First-principles data

At the r2SCAN+rVV10 level, the band of the torsion of CH3 bonded to C (mixed with the motion of the slab's own bonds; one mode per cell) at the reacting site after the step ZnEt2 → ZnEt* + Et* on (2×2)-O/Ru(0001), 0.25 ML in hcp hollow sites (in-plane cell area of 1.0 nm²) (remark: the product may have lower forms) shows a share of the assigned vibration in the band of 46 %.

At the r2SCAN+rVV10 level, the band of the rock of CH3 bonded to C (mixed with the skeletal bend at N bonded to two C and Hf; Hf-N stretch of N bonded to two C and Hf; the 6th highest in wavenumber of 7 such; one mode per cell) at the reacting site after the step O-H* + Hf(NEt2)4 → O-Hf(NEt2)3* + HNEt2 on hydroxylated α-cristobalite SiO2(101) (single silanols, 4.9 OH/nm²) (in-plane cell area of 1.6 nm²) (remark: the product may have lower forms) shows a share of the assigned vibration in the band of 21 %.

At the r2SCAN+rVV10 level, the band of the rock of CH3 bonded to C (mixed with the rock of CH3 bonded to N; rock of CH2 bonded to C and N; the highest in wavenumber of 3 such; 2 modes per cell) at the reacting site after the step Hf(NEtMe)4 → Hf(NEtMe)3* + NEtMe* on bare β-Si3N4(0001) (1.5 nm² cell) (remark: the product may have lower forms) shows a share of the assigned vibration in the band of 25 %.

At the r2SCAN+rVV10 level, the band of the twist of BH2 bonded to two Ge (mixed with the wag of H bonded to B and Ge; one mode per cell) at the reacting site after the step B2H6(g) → BH3* + BH3(g) (at two bonded surface atoms (bare Ge and bare Ge)) on H/Si(110) (H-capped everywhere but the reacting site) (in-plane cell area of 1.3 nm²) (remark: the product may have lower forms) shows a share of the assigned vibration in the band of 46 %.